DFT results

r²SCAN ΔSCF on r²SCAN+rVV10 geometries run on TiO2(101) (anatase, clean surface), I atom (bonded to Si, and to Ti of the surface; one of 2 alike) of intact adsorbed SiH2I2, at a coverage of 0.86/nm² (remark: its lab check passed, but had no case like this; at best metastable, as a reacted form is lower) finished: core-level I 3d5/2 binding energy (from the vacuum level of the adsorbate-free surface, calibrated to one measured line) = 626.21 eV